DFT results

AgFeNiAl (space group F4̄3m)
functional: PET-OMat-S (machine-learned potential)
bulk modulus: 133 GPa

Ba2AlNbO6 (space group P4/mmm)
functional: r2SCAN+D3(BJ)-ATM
remark: without LO-TO splitting
top optical phonon: 691 cm-1

Pb₃Ge₁₃ (space group P3m1)
functional: SCAN
density of states within about 0.4 eV of the Fermi level: 0.169 states/eV per atom

Ga₃AlO₆ (space group Cm), ε_biax = +0.8% in the (001) plane
functional: PET-OMat-S (machine-learned potential)
volume: 10.8 Å³/atom

Ag₆InSn (space group P4/mmm), ε_biax = -4.5% in the (001) plane
functional: r2SCAN
theoretical band gap: 0.00 eV

In2PCl (space group P-6m2)
functional: rev-vdW-DF2
lattice constant a: 4.180 Å
lattice constant c: 18.27 Å
density: 3.557 g/cm³
mean distance to the nearest neighbour: 2.666 Å

PbGeMoO₆ (space group P312)
functional: PBE
hole mass (harmonic mean over directions): 0.636 m_e
shear modulus (Hill average): 36.01 GPa
Young's modulus (Hill average): 95.96 GPa
elastic constant C11: 204.0 GPa
elastic constant C12: 118.7 GPa

Al2W3 (space group C2/m)
functional: PW91
density of states within about 0.2 eV of the Fermi level: 0.395 states/eV per atom